Relaxed structures from a DFT study of these cases:
- B on Si's site with added H near the interface of HfO2 on Si(001)
- B on Si's site near the interface of HfO2 on Si(001)

They can include metastable forms and reference structures, such as a clean host or a free molecule. Learned potentials proposed many of the starting structures, and made any amorphous part.

A periodic cell (BH5Hf39O90Si103), relaxed in HSE06:
238
Lattice="10.8885 0 0 0 10.8885 0 -0.3885 -0.5417 31.6355" pbc="T T T"
O 1.318 9.335 0.19
O 1.176 4.125 0.31
Si 7.626 8.383 0.403
Si 0.158 10.473 0.412
Si 5.358 10.712 0.445
Si 2.399 3.064 0.561
Si 5.825 4.961 0.743
Si 10.862 5.177 0.666
Si 2.381 8.211 0.721
Si 7.433 3.169 0.779
Si 1.227 1.304 1.696
Si 9.318 9.473 1.708
Si 6.521 1.326 1.877
Si 9.295 4.022 1.946
Si 3.967 4.093 1.947
Si 6.684 6.789 1.909
Si 3.92 9.5 1.896
Si 1.127 6.733 1.991
Si 8.003 -0.033 3.13
Si 2.538 0.006 3.194
Si 10.715 2.591 3.159
Si 5.268 8.114 3.242
Si 10.611 8.14 3.217
Si 5.199 2.645 3.309
Si 2.575 5.427 3.29
Si 8.036 5.464 3.31
Si 1.178 3.999 4.545
Si 1.143 9.51 4.533
Si 6.652 9.501 4.543
Si 9.342 1.293 4.555
Si 6.615 4.054 4.588
Si 3.899 6.792 4.636
Si 3.854 1.3 4.654
Si 9.366 6.793 4.673
Si 5.273 -0.064 5.936
Si 10.682 -0.051 5.935
Si 7.989 2.674 5.918
Si 10.742 5.381 5.939
Si 2.502 8.151 5.929
Si 2.501 2.679 5.975
Si 5.254 5.404 5.967
Si 7.968 8.154 5.962
Si 1.134 1.314 7.31
Si 6.621 1.315 7.296
Si 3.885 4.038 7.322
Si 9.352 4.034 7.279
Si 1.188 6.756 7.314
Si 6.614 6.782 7.308
Si 3.893 9.472 7.29
Si 9.333 9.492 7.326
Si 2.528 -0.048 8.62
Si 7.995 5.408 8.62
Si 7.967 -0.04 8.682
Si 5.256 2.667 8.664
Si 10.677 2.682 8.674
Si 2.54 5.402 8.692
Si 5.233 8.108 8.674
Si 10.692 8.111 8.663
Si 3.863 1.294 10.002
Si 9.312 1.339 10.044
Si 1.165 4.027 10.039
Si 6.638 4.064 9.981
Si 9.337 6.738 10.022
Si 1.19 9.48 9.99
Si 6.579 9.486 10.033
Si 3.918 6.731 10.067
Si 10.725 -0.029 11.33
Si 5.21 -0.032 11.394
Si 2.526 2.647 11.386
Si 7.94 2.72 11.385
Si 5.266 5.318 11.414
Si 10.705 5.394 11.401
Si 2.543 8.127 11.362
Si 7.923 8.07 11.352
Si 9.314 9.49 12.579
Si 6.43 1.498 12.719
Si 1.243 6.735 12.722
Si 1.168 1.298 12.772
Si 3.987 3.852 12.785
Si 9.345 4.036 12.776
Si 6.589 6.712 12.785
Si 3.859 9.472 12.773
Si 7.915 0.058 13.773
B 5.086 2.506 13.924
Si 10.695 8.156 13.94
Si -0.14 2.713 14.147
Si 2.666 5.333 14.06
Si 5.203 8.075 14.124
Si 2.552 -0.014 14.17
Si 8.023 5.41 14.166
H 5.688 3.544 14.58
Si 6.666 9.582 15.141
Si 9.228 1.285 15.251
Si 4.053 1.413 15.374
Si 9.476 6.789 15.405
Si 1.132 9.427 15.412
Si 1.296 4.078 15.498
Si 3.901 6.696 15.59
Si 6.706 4.132 15.692
Si 8.102 8.351 16.428
Si 10.324 10.593 16.537
Si 1.978 7.602 16.619
Si 5.513 0.026 16.676
Si 7.692 2.257 16.736
Si 0.333 5.857 16.694
Si 2.934 2.943 16.811
Si 5.104 5.235 17.11
O 9.177 9.487 17.187
O 6.615 1.125 17.277
O 6.974 7.671 17.337
O 4.029 4.012 17.519
H 8.378 2.846 17.913
O 4.937 9.97 17.907
O 10.585 0.429 17.993
H 2.201 8.012 18.023
O 2.361 2.245 18.174
O -0.03 5.421 18.204
O 5.7 5.776 18.53
Hf 5.98 8.02 19.049
Hf 9.242 10.238 19.292
Hf 1.015 1.412 19.418
O 7.734 8.987 19.411
O 1.68 10.312 19.519
O 3.913 7.92 19.57
Hf 3.686 10.033 19.675
O 10.59 2.849 19.763
O 8.097 0.9 19.875
O 8.589 6.153 19.857
O 4.349 1.087 19.959
O 5.995 3.031 20.046
Hf 10.128 4.865 19.957
Hf 3.971 3.189 20.233
O 10.123 8.759 20.299
O 2.508 4.582 20.478
Hf 6.848 4.964 20.466
O 8.525 3.781 20.649
O 5.503 9.739 20.585
O 6.532 7.131 20.736
O 10.504 0.392 20.752
Hf 6.265 0.895 20.778
O 2.105 2.005 21.029
O 4.834 5.074 21.071
Hf 3.348 6.637 21.134
Hf 8.398 7.861 21.168
Hf 9.229 2.014 21.366
O 0.361 5.292 21.533
Hf 0.868 9.597 21.461
O 1.531 7.662 21.575
O 2.951 10.093 21.609
O 7.62 9.908 21.89
O 7.334 1.934 22.189
O 4.054 2.899 22.25
Hf 1.673 3.826 22.272
O 4.432 7.691 22.319
O 9.154 6.368 22.42
O -0.208 2.833 22.543
O 6.919 4.948 22.506
O 5.252 0.473 22.638
Hf 3.204 0.874 22.729
O 10.195 8.753 22.841
Hf 5.711 9.126 22.758
O 3.046 5.459 22.93
Hf 0.173 6.783 22.996
O 1.096 -0.227 23.248
Hf 5.026 4.553 23.232
O 7.432 7.977 23.24
O 9.256 0.771 23.389
O 2.049 2.271 23.657
Hf 8.63 9.769 23.715
Hf 7.858 6.024 24.026
Hf 0.226 1.495 24.079
Hf 6.784 1.502 24.1
O 0.878 5.061 24.058
O 1.645 7.745 24.344
O 5.975 3.253 24.408
O 6.688 10.37 24.426
O 3.325 -0.246 24.48
O 5.757 6.005 24.519
O 9.949 6.664 24.84
O 4.996 8.598 24.756
Hf 2.624 6.011 24.949
O 3.682 4.268 25.086
O 8.563 4.432 25.227
Hf 1.676 9.596 25.26
O 0.267 2.871 25.538
O 5.14 1.342 25.603
O 8.873 9.621 25.703
O 0.751 0.42 25.782
O 7.998 1.524 25.765
Hf 10.534 4.814 25.771
O 7.673 7.059 25.845
Hf 4.801 10.28 25.894
Hf 5.699 7.264 26.108
Hf 4.403 3.014 26.396
O 1.43 5.676 26.55
O 3.677 6.844 26.488
Hf 9.437 7.783 26.57
O 0.363 8.736 26.723
O 3.071 9.508 26.777
Hf 7.826 3.291 26.866
O 5.963 4.178 26.914
O 6.238 9.193 27.054
Hf 8.039 -0.134 27.319
O 2.539 2.703 27.344
Hf 0.509 1.836 27.356
O 9.806 3.398 27.36
O 9.92 6.002 27.514
O 4.528 0.312 27.949
O 9.85 0.504 27.861
O 7.135 1.694 28.034
Hf 2.367 6.667 28.125
O 6.134 6.728 28.124
O 8.931 8.913 28.212
O 1.458 0.226 28.548
O 7.849 4.323 28.747
O 3.705 5.28 28.678
Hf -0.046 9.732 28.694
O 4.759 2.941 28.782
Hf 3.142 9.936 28.799
Hf 5.877 4.879 28.9
Hf 10.125 4.634 29.026
O 1.662 8.466 28.987
O 0.561 2.984 29.084
O 6.958 -0.456 29.189
Hf 2.535 3.616 29.166
O 1.236 5.366 29.187
O 4.383 8.439 29.242
Hf 6.363 8.476 29.187
Hf 5.667 1.156 29.284
O 7.475 7.365 30.512
O 10.237 10.239 30.526
O 4.454 -0.028 30.659
O 2.771 2.439 30.765
O 5.377 4.834 30.817
H 7.256 2.282 30.936
O 9.794 5.106 30.921
H 2.646 6.992 31.203
O 6.083 9.021 31.607

A periodic cell (BH5Hf39O90Si103, charge -1, net moment 1 μB), relaxed in HSE06:
238
Lattice="10.8885 0 0 0 10.8885 0 -0.3885 -0.5417 31.6355" pbc="T T T"
O 1.365 9.346 0.182
O 1.21 4.134 0.309
Si 7.659 8.386 0.4
Si 0.189 10.467 0.409
Si 5.412 10.731 0.468
Si 2.424 3.061 0.564
Si 5.859 4.957 0.742
Si 0.001 5.177 0.667
Si 2.425 8.22 0.718
Si 7.477 3.171 0.779
Si 1.256 1.301 1.7
Si 9.357 9.465 1.712
Si 6.581 1.33 1.894
Si 4.004 4.085 1.947
Si 6.718 6.788 1.908
Si 3.963 9.505 1.899
Si 9.332 4.022 1.957
Si 1.167 6.737 1.983
Si 8.053 -0.035 3.144
Si 2.576 0.006 3.197
Si 10.753 2.592 3.17
Si 5.307 8.115 3.247
Si 10.655 8.137 3.221
Si 5.248 2.643 3.311
Si 2.613 5.428 3.287
Si 8.072 5.466 3.315
Si 1.185 9.507 4.54
Si 9.388 1.29 4.571
Si 1.221 4.002 4.552
Si 6.657 4.049 4.594
Si 3.937 6.791 4.641
Si 6.695 9.498 4.551
Si 3.904 1.299 4.651
Si 9.409 6.791 4.677
Si 5.316 -0.066 5.944
Si 10.731 -0.054 5.947
Si 8.035 2.674 5.932
Si 2.543 8.152 5.943
Si 2.559 2.682 5.97
Si 5.292 5.394 5.967
Si 10.783 5.382 5.951
Si 8.011 8.151 5.968
Si 1.206 1.311 7.301
Si 6.663 1.315 7.307
Si 3.924 4.041 7.34
Si 9.405 4.028 7.299
Si 1.227 6.757 7.331
Si 6.66 6.762 7.301
Si 3.94 9.47 7.305
Si 9.375 9.49 7.334
Si 2.579 -0.042 8.64
Si 8.034 5.403 8.633
Si 8.009 -0.041 8.689
Si 5.297 2.669 8.681
Si 10.771 2.68 8.666
Si 2.576 5.404 8.717
Si 5.277 8.078 8.663
Si 10.73 8.113 8.68
Si 3.893 1.319 10.032
Si 9.401 1.335 10.008
Si 6.662 4.079 10.001
Si 9.37 6.736 10.038
Si 1.232 9.487 10.004
Si 6.617 9.456 10.013
Si 1.222 4.024 10.083
Si 3.956 6.734 10.089
Si 5.218 -0.098 11.345
Si 8.079 2.757 11.309
Si -0.114 -0.024 11.352
Si 10.733 5.394 11.424
Si 2.575 8.137 11.384
Si 7.955 8.067 11.369
Si 2.607 2.685 11.466
Si 5.291 5.327 11.454
Si 6.756 1.245 12.434
Si 9.398 9.439 12.586
Si 1.27 6.739 12.742
Si 1.209 1.318 12.796
Si 9.359 4.061 12.818
Si 6.624 6.713 12.809
Si 3.876 9.488 12.812
Si 4.033 3.925 12.915
H 5.893 2.169 13.628
Si 8.041 -0.019 13.788
Si -0.17 8.109 13.955
Si 2.67 5.382 14.1
Si 5.213 8.071 14.142
Si 2.582 0.025 14.218
Si -0.118 2.724 14.166
Si 7.929 5.326 14.226
B 5.055 2.892 14.332
Si 6.651 9.618 15.133
Si 9.215 1.335 15.272
Si 9.425 6.758 15.394
Si 1.121 9.446 15.41
Si 4.031 1.491 15.479
Si 6.385 3.95 15.507
Si 1.301 4.113 15.524
Si 3.901 6.718 15.643
Si 8.091 8.37 16.4
Si 10.305 -0.272 16.526
Si 1.956 7.631 16.635
Si 5.514 0.056 16.699
Si 7.609 2.324 16.696
Si 0.303 5.887 16.695
Si 2.912 2.994 16.896
Si 5.13 5.199 17.108
O 9.166 9.499 17.181
O 6.647 1.105 17.317
O 6.965 7.697 17.321
O 3.998 4.051 17.661
H 8.327 2.922 17.852
O 4.943 9.964 17.92
O 10.57 0.438 17.998
H 2.141 8.044 18.044
O -0.042 5.44 18.213
O 2.347 2.34 18.297
O 5.751 5.774 18.523
Hf 5.963 8.024 19.014
Hf 9.204 10.248 19.276
Hf 0.969 1.409 19.429
O 7.702 8.996 19.408
O 1.654 10.316 19.524
O 3.895 7.92 19.562
Hf 3.663 10.028 19.668
O 10.551 2.853 19.774
O 8.062 0.906 19.883
Hf 10.096 4.873 19.943
O 8.565 6.171 19.855
O 4.29 1.094 19.951
O 5.936 3.03 20.038
Hf 3.896 3.202 20.141
O 10.092 8.771 20.288
Hf 6.804 4.984 20.42
O 2.452 4.592 20.478
O 8.476 3.792 20.619
O 5.47 9.767 20.595
O 6.501 7.152 20.73
O 10.466 0.395 20.76
Hf 6.216 0.947 20.755
O 2.051 1.998 21.046
O 4.788 5.09 21.026
Hf 3.318 6.642 21.115
Hf 8.369 7.866 21.159
Hf 9.192 2.032 21.349
O 0.316 5.286 21.536
Hf 0.835 9.597 21.451
O 1.492 7.662 21.565
O 2.919 10.1 21.61
O 7.599 9.893 21.891
O 7.303 1.958 22.175
O 3.996 2.923 22.208
Hf 1.647 3.822 22.265
O 4.397 7.698 22.308
O 9.116 6.367 22.421
O -0.244 2.832 22.548
O 6.871 4.965 22.478
O 5.23 0.507 22.627
Hf 3.186 0.9 22.698
Hf 5.684 9.131 22.727
O 10.155 8.744 22.831
O 3.019 5.465 22.919
Hf 0.138 6.778 22.986
Hf 4.989 4.546 23.191
O 7.391 7.972 23.247
O 1.045 -0.25 23.26
O 9.203 0.775 23.402
O 2.018 2.262 23.659
Hf 8.598 9.763 23.705
Hf 7.811 6.019 24.009
Hf 0.191 1.489 24.069
Hf 6.766 1.506 24.079
O 0.852 5.059 24.052
O 1.616 7.742 24.336
O 5.938 3.25 24.375
O 6.645 10.374 24.415
O 3.3 -0.238 24.462
O 5.712 5.997 24.511
O 4.963 8.592 24.745
O 9.919 6.659 24.835
Hf 2.599 6.007 24.932
O 3.643 4.258 25.074
O 8.531 4.425 25.215
Hf 1.652 9.603 25.226
O 0.231 2.865 25.53
O 5.122 1.348 25.6
O 8.832 9.615 25.698
O 0.728 0.419 25.78
O 7.964 1.523 25.766
Hf 10.5 4.811 25.758
O 7.639 7.042 25.844
Hf 4.787 10.282 25.864
Hf 5.665 7.262 26.095
Hf 4.372 3.013 26.383
O 1.4 5.661 26.535
O 3.646 6.831 26.486
Hf 9.404 7.779 26.557
O 0.33 8.737 26.706
O 3.054 9.498 26.752
Hf 7.797 3.291 26.859
O 5.934 4.177 26.9
O 6.214 9.196 27.043
Hf 8.01 -0.127 27.309
Hf 0.481 1.832 27.346
O 2.508 2.698 27.339
O 9.778 3.393 27.355
O 9.895 5.999 27.509
O 4.502 0.315 27.941
O 9.826 0.496 27.857
O 7.122 1.705 28.041
Hf 2.318 6.641 28.104
O 6.092 6.733 28.123
O 8.902 8.904 28.207
O 1.437 0.215 28.538
O 7.823 4.334 28.738
O 3.67 5.277 28.687
Hf -0.071 9.723 28.677
Hf 3.118 9.918 28.748
O 4.731 2.944 28.77
Hf 5.844 4.88 28.889
Hf 10.09 4.625 29.021
O 1.646 8.445 28.957
O 0.531 2.97 29.083
O 6.945 -0.448 29.172
Hf 2.504 3.604 29.165
O 1.2 5.35 29.18
Hf 6.37 8.482 29.182
Hf 5.639 1.158 29.278
O 4.398 8.493 29.283
O 7.491 7.371 30.505
O 10.247 10.216 30.524
O 4.515 0.028 30.706
O 2.771 2.426 30.755
O 5.39 4.827 30.814
H 7.303 2.282 30.939
O 9.798 5.089 30.926
H 2.683 7.001 31.196
O 6.125 9.034 31.618

A periodic cell (BH5Hf39O90Si103, charge -1, net moment 1 μB), relaxed in HSE06:
238
Lattice="10.8885 0 0 0 10.8885 0 -0.3885 -0.5417 31.6355" pbc="T T T"
O 1.32 9.322 0.184
O 1.176 4.115 0.304
Si 7.628 8.375 0.397
Si 0.161 10.461 0.407
Si 5.365 10.709 0.446
Si 2.399 3.054 0.556
Si 5.825 4.953 0.74
Si 10.862 5.167 0.663
Si 2.385 8.202 0.717
Si 7.434 3.161 0.777
Si 1.23 1.292 1.693
Si 9.321 9.461 1.704
Si 6.528 1.316 1.879
Si 9.298 4.011 1.944
Si 3.968 4.08 1.943
Si 6.687 6.779 1.906
Si 3.925 9.491 1.892
Si 1.131 6.722 1.988
Si 8.007 -0.046 3.131
Si 2.541 -0.006 3.192
Si 10.718 2.579 3.158
Si 5.271 8.103 3.241
Si 10.614 8.127 3.214
Si 5.201 2.632 3.307
Si 2.577 5.413 3.288
Si 8.038 5.452 3.308
Si 1.182 3.986 4.547
Si 1.147 9.496 4.531
Si 6.656 9.487 4.544
Si 9.346 1.279 4.556
Si 6.616 4.038 4.585
Si 3.903 6.777 4.635
Si 3.858 1.287 4.654
Si 9.37 6.78 4.672
Si 5.277 -0.078 5.938
Si 10.686 -0.067 5.936
Si 7.99 2.659 5.918
Si 10.744 5.368 5.941
Si 2.505 8.136 5.929
Si 2.505 2.664 5.978
Si 5.255 5.384 5.965
Si 7.971 8.138 5.965
Si 1.136 1.298 7.311
Si 6.626 1.3 7.3
Si 3.888 4.022 7.33
Si 9.354 4.019 7.28
Si 1.192 6.741 7.317
Si 6.62 6.757 7.306
Si 3.897 9.455 7.291
Si 9.339 9.476 7.329
Si 2.532 -0.063 8.622
Si 7.997 5.388 8.628
Si 7.973 -0.057 8.686
Si 5.261 2.651 8.672
Si 10.679 2.666 8.674
Si 2.54 5.385 8.7
Si 5.236 8.08 8.666
Si 10.697 8.094 8.67
Si 3.865 1.275 10.007
Si 9.315 1.327 10.047
Si 1.164 4.008 10.045
Si 6.645 4.045 9.995
Si 9.343 6.718 10.03
Si 1.196 9.464 9.996
Si 6.585 9.45 10.02
Si 3.925 6.712 10.073
Si 10.733 -0.037 11.333
Si 5.22 -0.072 11.372
Si 2.539 2.646 11.392
Si 7.937 2.688 11.403
Si 5.264 5.294 11.426
Si 10.703 5.37 11.416
Si 7.928 8.048 11.358
Si 2.55 8.109 11.369
Si 9.319 9.48 12.577
Si 6.397 1.457 12.703
Si 1.252 6.715 12.73
Si 1.184 1.289 12.775
Si 4.018 3.808 12.807
Si 9.339 4.016 12.8
Si 6.6 6.681 12.793
Si 3.865 9.46 12.778
Si 7.911 0.048 13.758
B 5.131 2.499 13.925
Si 10.713 8.159 13.934
Si 2.69 5.309 14.057
Si 5.215 8.056 14.122
Si 2.567 -0.016 14.185
Si -0.124 2.695 14.16
Si 8.021 5.388 14.2
H 5.858 3.257 14.59
Si 6.673 9.571 15.14
Si 9.214 1.282 15.242
Si 4.081 1.413 15.355
Si 9.49 6.789 15.377
Si 1.148 9.421 15.404
Si 1.324 4.067 15.512
Si 3.932 6.662 15.59
Si 6.994 4.304 16.015
Si 8.115 8.34 16.42
Si 10.329 10.591 16.515
Si 2.002 7.588 16.598
Si 5.524 0.026 16.673
Si 0.341 5.859 16.673
Si 7.741 2.248 16.808
Si 2.993 2.95 16.826
Si 5.172 5.245 17.146
O 9.185 9.487 17.187
O 6.627 1.108 17.293
O 6.991 7.679 17.353
O 4.086 4.013 17.569
O 4.951 9.964 17.92
O 10.598 0.434 17.976
H 8.528 2.562 18.02
H 2.213 8 18.004
O 2.41 2.283 18.217
O -0.023 5.448 18.198
O 5.648 5.849 18.604
Hf 5.975 8.037 19.043
Hf 9.24 10.25 19.27
Hf 1.01 1.425 19.394
O 7.731 9.005 19.421
O 1.68 10.329 19.513
O 3.899 7.949 19.584
Hf 3.684 10.046 19.663
O 10.591 2.866 19.76
O 8.091 0.898 19.893
Hf 10.116 4.884 19.928
O 8.579 6.181 19.863
O 4.338 1.104 19.967
O 5.98 3.054 20.04
Hf 3.952 3.205 20.172
O 10.124 8.778 20.284
O 2.498 4.6 20.465
Hf 6.833 4.997 20.455
O 8.509 3.798 20.62
O 5.492 9.767 20.6
O 10.504 0.41 20.742
Hf 6.254 0.924 20.774
O 6.526 7.173 20.764
O 2.088 2.016 21.021
O 4.821 5.093 21.073
Hf 3.34 6.651 21.12
Hf 8.399 7.883 21.166
Hf 9.222 2.037 21.344
Hf 0.86 9.611 21.447
O 0.344 5.297 21.519
O 1.516 7.672 21.57
O 2.938 10.113 21.605
O 7.609 9.912 21.902
O 7.332 1.959 22.183
O 4.035 2.917 22.219
Hf 1.666 3.83 22.248
O 4.411 7.702 22.324
O 9.141 6.372 22.422
O -0.218 2.84 22.54
O 6.907 4.956 22.5
O 5.254 0.501 22.641
Hf 3.209 0.9 22.703
Hf 5.707 9.127 22.74
O 10.171 8.753 22.823
O 3.03 5.466 22.921
Hf 0.161 6.786 22.982
Hf 5.009 4.555 23.21
O 1.07 -0.238 23.255
O 7.423 7.984 23.257
O 9.238 0.78 23.397
O 2.041 2.275 23.646
Hf 8.62 9.775 23.713
O 0.864 5.068 24.05
Hf 7.842 6.029 24.017
Hf 0.217 1.5 24.066
Hf 6.781 1.51 24.086
O 1.632 7.751 24.338
O 5.954 3.253 24.396
O 6.672 10.38 24.429
O 3.318 -0.233 24.466
O 5.74 6.007 24.514
O 9.938 6.669 24.837
O 4.986 8.599 24.751
Hf 2.611 6.016 24.933
O 3.665 4.271 25.075
O 8.552 4.433 25.223
Hf 1.671 9.608 25.236
O 0.256 2.875 25.53
O 5.136 1.349 25.605
O 8.856 9.622 25.704
O 0.745 0.427 25.778
O 7.986 1.528 25.767
Hf 10.522 4.818 25.76
O 7.661 7.051 25.851
Hf 4.799 10.285 25.875
Hf 5.686 7.266 26.099
Hf 4.394 3.021 26.38
O 1.42 5.674 26.54
O 3.664 6.843 26.482
Hf 9.426 7.784 26.562
O 0.35 8.743 26.712
O 3.066 9.51 26.762
Hf 7.817 3.293 26.861
O 5.954 4.179 26.908
O 6.23 9.196 27.051
Hf 8.027 -0.131 27.315
Hf 0.5 1.837 27.345
O 2.531 2.703 27.336
O 9.797 3.398 27.355
O 9.914 6.004 27.511
O 4.522 0.313 27.944
O 9.842 0.504 27.856
O 7.132 1.7 28.04
Hf 2.352 6.66 28.111
O 6.116 6.729 28.121
O 8.922 8.912 28.209
O 1.452 0.225 28.541
O 7.841 4.328 28.742
O 3.694 5.279 28.674
Hf -0.053 9.731 28.68
O 4.749 2.942 28.778
Hf 3.135 9.932 28.775
Hf 5.867 4.88 28.895
Hf 10.116 4.632 29.019
O 1.656 8.46 28.97
O 0.554 2.981 29.078
O 6.953 -0.453 29.185
Hf 2.528 3.612 29.159
O 1.227 5.361 29.181
O 4.384 8.453 29.248
Hf 6.362 8.478 29.181
Hf 5.657 1.158 29.281
O 7.473 7.36 30.505
O 10.24 10.228 30.52
O 4.464 -0.018 30.666
O 2.766 2.432 30.756
O 5.374 4.829 30.813
H 7.254 2.275 30.933
O 9.792 5.096 30.918
H 2.646 6.983 31.196
O 6.088 9.016 31.603

A periodic cell (BH5Hf39O90Si103, charge -2), relaxed in HSE06:
238
Lattice="10.8885 0 0 0 10.8885 0 -0.3885 -0.5417 31.6355" pbc="T T T"
O 6.549 9.607 0.023
O 1.373 9.343 0.17
O 1.209 4.133 0.309
Si 7.663 8.389 0.408
Si 0.191 10.456 0.405
Si 5.471 10.773 0.526
Si 2.414 3.048 0.565
Si 5.862 4.943 0.743
Si -0.003 5.176 0.665
Si 2.44 8.227 0.716
Si 7.485 3.163 0.804
Si 1.249 1.292 1.703
Si 9.368 9.454 1.721
Si 4.005 4.067 1.943
Si 6.716 6.782 1.905
Si 3.977 9.519 1.897
Si 6.613 1.341 1.968
Si 9.337 4.023 1.969
Si 1.175 6.736 1.977
Si 8.075 -0.051 3.176
Si 2.575 -0.001 3.201
Si 10.75 2.583 3.178
Si 5.304 8.11 3.246
Si 10.661 8.125 3.227
Si 5.237 2.646 3.343
Si 2.613 5.414 3.282
Si 8.066 5.462 3.322
Si 1.185 9.5 4.546
Si 9.397 1.28 4.591
Si 1.22 3.991 4.556
Si 6.65 4.052 4.612
Si 3.937 6.778 4.638
Si 6.694 9.483 4.561
Si 3.888 1.29 4.67
Si 9.404 6.784 4.683
Si 5.309 -0.08 5.949
Si 8.022 2.659 5.936
Si 2.54 8.133 5.939
Si 10.731 -0.068 5.963
Si 2.537 2.668 5.994
Si 5.285 5.393 5.986
Si 10.775 5.367 5.951
Si 8.006 8.137 5.983
Si 1.173 1.302 7.334
Si 6.655 1.297 7.315
Si 3.919 4.025 7.348
Si 9.385 4.019 7.295
Si 1.222 6.741 7.328
Si 6.653 6.759 7.325
Si 3.93 9.451 7.303
Si 9.371 9.476 7.348
Si 2.564 -0.068 8.636
Si 8.026 5.382 8.645
Si 8 -0.061 8.704
Si 5.291 2.648 8.688
Si 10.706 2.666 8.691
Si 2.563 5.385 8.717
Si 5.265 8.078 8.683
Si 10.724 8.088 8.686
Si 3.893 1.27 10.019
Si 6.674 4.039 10.014
Si 9.371 6.709 10.048
Si 6.615 9.44 10.039
Si 1.223 9.461 10.009
Si 9.339 1.33 10.063
Si 1.184 4.009 10.066
Si 3.952 6.708 10.088
Si -0.134 -0.04 11.342
Si 5.247 -0.081 11.381
Si 2.563 2.642 11.4
Si 7.964 2.686 11.43
Si 5.288 5.289 11.44
Si 10.716 5.359 11.447
Si 7.949 8.026 11.378
Si 2.571 8.103 11.383
Si 9.34 9.472 12.58
Si 6.41 1.452 12.711
Si 1.272 6.711 12.747
Si 1.202 1.29 12.782
Si 4.045 3.794 12.816
Si 9.341 4.024 12.848
Si 6.639 6.642 12.822
Si 3.889 9.454 12.788
Si 7.926 0.038 13.753
B 5.173 2.509 13.94
Si -0.16 8.159 13.945
Si 2.719 5.299 14.061
Si 5.239 8.035 14.114
Si 2.588 -0.012 14.189
Si -0.108 2.684 14.177
Si 7.993 5.33 14.294
H 5.898 3.238 14.576
Si 6.685 9.559 15.133
Si 9.206 1.281 15.242
Si 4.104 1.416 15.352
Si 9.499 6.77 15.371
Si 1.176 9.42 15.397
Si 1.351 4.065 15.526
Si 3.994 6.62 15.59
Si 8.126 8.324 16.411
Si 7.435 4.524 16.478
Si 10.339 10.586 16.488
Si 2.057 7.58 16.565
Si 5.523 0.01 16.666
Si 0.373 5.88 16.655
Si 7.739 2.236 16.837
Si 3.04 2.962 16.836
Si 5.289 5.217 17.162
O 9.192 9.485 17.178
O 6.614 1.075 17.308
O 6.983 7.704 17.357
O 4.152 4 17.597
O 4.933 9.948 17.92
O 10.615 0.431 17.955
H 8.614 2.294 18.028
H 2.253 8 17.971
O 2.446 2.317 18.248
O 0.059 5.521 18.208
O 5.601 5.905 18.649
Hf 5.953 8.055 19.029
Hf 9.223 10.263 19.233
Hf 0.992 1.433 19.362
O 7.712 9.027 19.423
O 1.662 10.337 19.501
O 3.866 7.965 19.593
Hf 3.659 10.049 19.647
O 10.582 2.884 19.733
O 8.069 0.889 19.898
Hf 10.087 4.908 19.856
O 8.568 6.226 19.869
O 4.306 1.109 19.975
O 5.95 3.066 20.024
Hf 3.923 3.215 20.103
O 10.11 8.799 20.253
O 2.47 4.606 20.444
Hf 6.804 5.03 20.413
O 8.477 3.817 20.561
O 5.46 9.78 20.6
O 10.487 0.429 20.72
Hf 6.228 0.941 20.757
O 6.504 7.215 20.781
O 2.056 2.02 21.003
O 4.793 5.105 21.056
Hf 3.307 6.645 21.092
Hf 8.389 7.901 21.155
Hf 9.195 2.071 21.288
Hf 0.828 9.613 21.42
O 0.292 5.288 21.482
O 1.475 7.671 21.555
O 2.901 10.129 21.6
O 7.568 9.918 21.914
O 7.32 1.983 22.15
O 4.006 2.925 22.183
Hf 1.627 3.823 22.206
O 4.363 7.696 22.313
O 9.098 6.37 22.423
O -0.256 2.831 22.523
O 6.874 4.974 22.469
O 5.246 0.526 22.631
Hf 3.208 0.931 22.658
Hf 5.676 9.106 22.707
O 10.106 8.737 22.784
O 2.991 5.45 22.901
Hf 0.118 6.771 22.955
Hf 4.986 4.544 23.174
O 0.991 -0.285 23.265
O 7.384 7.986 23.274
O 9.176 0.784 23.422
O 2.003 2.26 23.613
Hf 8.582 9.768 23.705
Hf 0.178 1.488 24.04
Hf 6.777 1.516 24.046
O 0.818 5.056 24.023
Hf 7.79 6.028 23.999
O 5.975 3.263 24.344
O 1.593 7.728 24.321
O 3.284 -0.224 24.43
O 6.617 10.389 24.44
O 5.684 6.003 24.498
O 4.945 8.589 24.727
O 9.896 6.663 24.826
Hf 2.576 5.986 24.9
O 3.63 4.239 25.065
O 8.506 4.427 25.2
Hf 1.629 9.605 25.172
O 0.205 2.86 25.507
O 5.097 1.378 25.582
Hf 10.469 4.803 25.732
O 8.802 9.608 25.697
O 0.718 0.423 25.765
O 7.945 1.523 25.767
Hf 4.793 10.298 25.812
O 7.607 7.023 25.864
Hf 5.63 7.263 26.087
Hf 4.328 3.005 26.401
O 1.373 5.623 26.505
O 3.611 6.81 26.473
Hf 9.38 7.772 26.543
O 0.303 8.741 26.678
O 3.05 9.472 26.691
Hf 7.756 3.296 26.836
O 5.894 4.184 26.892
O 6.178 9.197 27.034
Hf 7.979 -0.116 27.29
Hf 0.444 1.827 27.322
O 2.461 2.692 27.337
O 9.742 3.384 27.334
O 9.882 5.993 27.498
O 9.801 0.484 27.847
O 4.466 0.325 27.923
O 7.105 1.722 28.037
Hf 2.258 6.6 28.07
O 6.022 6.748 28.136
O 8.879 8.892 28.202
O 1.409 0.2 28.515
Hf 3.073 9.892 28.641
O 7.792 4.35 28.719
O 3.623 5.268 28.692
Hf -0.105 9.71 28.66
O 4.689 2.946 28.753
Hf 5.804 4.882 28.879
O 1.622 8.412 28.91
Hf 10.04 4.609 29.007
O 6.933 -0.438 29.145
O 0.483 2.95 29.076
Hf 2.455 3.587 29.167
O 1.154 5.324 29.168
Hf 6.359 8.499 29.179
Hf 5.61 1.159 29.268
O 4.404 8.6 29.351
O 7.473 7.381 30.506
O 10.241 10.197 30.519
O 2.738 2.404 30.745
O 4.639 0.159 30.809
O 5.386 4.799 30.81
O 9.782 5.068 30.922
H 7.309 2.25 30.973
H 2.693 7.003 31.194
